Simulation summary

According to r2SCAN+rVV10, PbBi<sub>2</sub>Se<sub>4</sub> (R3m) has a theoretical bandgap energy of 0.12 eV. In experiments on PbBi2Se4 (R-3m), the band gap is 0.32 eV.